{"formula": "Ag1 Cd1 La1 P2", "sg": "No. 156", "xc": "PBEsol", "mean electron effective mass [electron masses]": 0.35}